Calculations on HgAg3Ti4 (I4/mmm, no. 139) with DFT-PBEsol yield an average volume per atom of 17 A^3/atom. Calculations on RbTaSe2 (P-6m2) with DFT-PBEsol yield an elastic modulus C13 of 34.98 GPa, an elastic modulus C33 of 122.2 GPa, an elastic modulus C44 of 36.46 GPa, a Poisson's ratio from the Hill-averaged bulk and shear moduli of 0.254, a speed of sound (longitudinal, polycrystalline) of 3.902 km s⁻¹ and an aggregate shear-wave velocity VS of 2.241 km s⁻¹. With DFT-r2SCAN, we obtain for NiSrSi (P4/nmm, no. 129) (-0.5% (001) biaxial strain) an average volume per atom of 23 A^3/atom. With DFT-r2SCAN, we obtain for Ga6NP5 (Pmm2, no. 25) a hole effective mass mh* harmonically averaged over directions of 0.318 m₀. Calculations on Rh2LaSi2N (I4/mmm, no. 139) with DFT-HSE06 yield an average DOS within approximately ±0.2 eV of the Fermi level of 0.254 states/eV per atom. Calculations on caesium lead bromide (CsPbBr3) (Cmcm, no. 63) with DFT-r2SCAN yield a unit-cell parameter a of 4.511 Å, a lattice parameter b of 14.84 Å, a unit-cell parameter c of 11.61 Å, a density of 4.955 g cm⁻³, a mean NN distance of 3.162 Å and a distance from bromine to the closest atom in its first coordination shell of 3.013 Å. As measured, CsPbBr3 (orthorhombic, Pnma) has a density of 4.87 g/cm³ (300 K). With DFT-r2SCAN, we obtain for Ba4S3O (C2/m, no. 12) a density of 4.668 g cm⁻³, a mean NN distance of 2.997 Å, a unit-cell parameter a of 16.66 Å, a lattice parameter b of 4.238 Å, a unit-cell parameter c of 7.403 Å and a cell angle beta (conventional cell) of 115.8 deg. Calculations on BiLaCs2S4 (P2/m, no. 10) with r2SCAN+D4 yield a calculated E_gap of 2.2 eV. Calculations on Ti4HfS10 (C2/m, no. 12) (+1.6% biaxial strain in (001), no Poisson relaxation) with r2SCAN+rVV10 yield an elastic strain energy of 4.750 meV/atom and a half-trace of the in-plane stress tensor (compression negative) of 2.276 GPa. With GAM, we obtain for CdSe (P42/mnm) (remark: doubtful) a ⟨ε∞⟩ of 7.550 and a long-wavelength refractive index n∞ averaged over polarisation directions of 2.748. As measured, CdSe (phase not stated) has an electronic permittivity of 6.2 (optical frequency) and a refractive index of 2.45 (wavelength region 1-8 um). Calculations on β-elemental tin (-1% (110) biaxial strain) with PET-OMAD-S (machine-learned potential) yield a lowest ω_opt(Γ) (< 0 if imaginary) of 40.32 cm⁻¹. Calculations on Mo2W2NbTa3 (Pmm2, no. 25) with DFT-r2SCAN yield a ΔHf of -0.1 eV/atom. Calculations on MoSbF6 (R-3) with r2SCAN+rVV10 yield a maximum spin magnetic moment on a single atom of 1.985 μB. Calculations on dicesium selenide (Cs2Se) (Fm-3m, no. 225) (keeping the Cs2S lattice) with DFT-HSE06 yield a calculated E_gap of 2.8 eV. With DFT-PBEsol, we obtain for Mn10PbSi (C2/m) (remark: doubtful) an average DOS within approximately ±0.4 eV of the Fermi level of 1.046 states/eV per atom, a spin polarization P close to the Fermi level of 7.87 %, a Hill-averaged shear modulus GH of 96.84 GPa, a VRH Young's modulus of 250.2 GPa, a maximum spin magnetic moment on a single atom of 2.768 μB and a Poisson's ratio from the Hill-averaged bulk and shear moduli of 0.292. Calculations on AuCaAs (Amm2, no. 38) with HISS yield an average volume per atom of 23 A^3/atom. With DFT-r2SCAN, we obtain for Ga2Ca3As4 (C2/c, no. 15) (remark: doubtful) a static dielectric constant ε0 of 20. With SevenNet-l3i5+D3(BJ) (machine-learned potential), we obtain for TlPbNaBr6 (P312, no. 149) an incompressibility of 21 GPa. With HISS, we obtain for Ga2V2Y (I4/mmm, no. 139) (P = 5 GPa) (remark: without LO-TO splitting) a highest-frequency Γ mode without LO–TO splitting of 294 cm⁻¹. With DFT-HSE06, we obtain for Ta3Ru4Cu (Pmmm) (+1.5% uniaxial strain along [001]) a lowest ω_opt(Γ) (< 0 if imaginary) of 86.18 cm⁻¹. Calculations on BaSbBi (Cmmm) (at 4.5 GPa) with DFT-PBEsol (remark: doubtful) yield an average DOS within approximately ±0.2 eV of the Fermi level of 0.401 states/eV per atom. Calculations on SnGaAg2Ba (Imm2, no. 44) with DFT-PBEsol yield a calculated E_gap of 0.0 eV. With mBEEF, we obtain for Ga2Al2As3Sb (C2) (-1% biaxial strain in the (001) plane) a half-trace of the in-plane stress tensor (compression negative) of -1.258 GPa. With mBEEF, we obtain for Zr2PdSi2 (Immm) a ΔHf of -1.0 eV/atom. With PET-OMAD-S (machine-learned potential), we obtain for CuTaGe2 (P4/mmm, no. 123) an incompressibility of 145 GPa. With LAK, we obtain for BiSc2NaO6 (R3, no. 146) (P = 16 GPa) a calculated smallest direct gap of 3.070 eV. Calculations on stannite CZSiS (I-42m, no. 121) with PET-OMAD-S (machine-learned potential) yield a Hill-averaged shear modulus GH of 35.59 GPa, a VRH Young's modulus of 94.13 GPa, an elastic modulus C11 of 117.3 GPa, an elastic modulus C12 of 74.26 GPa, an elastic modulus C13 of 73.62 GPa and an elastic modulus C33 of 117.4 GPa. Calculations on Ag3SeF (R3, no. 146) with DD-r2SCANH yield a calculated E_gap of 1.4 eV. With PET-MAD-S 1.6 (machine-learned potential), we obtain for dihafnium silicide (Hf2Si) (I4/mcm, no. 140) (uniaxial strain ∥ [110]: -2%) an elastic strain energy of 5.113 meV/atom and a stress along the uniaxial loading direction (positive for tension) of -4.347 GPa. With AM05, we obtain for BiYLi2Te4 (P2/m, no. 10) (remark: doubtful) a me* of 0.26 m₀. Calculations on SrMgAg5 (I-4m2) (+1.5% uniaxial strain along [001]) with DFT-PBEsol yield an average volume per atom of 20 A^3/atom. Calculations on Cd2Sr2SiGe (P4mm, no. 99) with rSCAN yield an average DOS within approximately ±0.2 eV of the Fermi level of 0.191 states/eV per atom.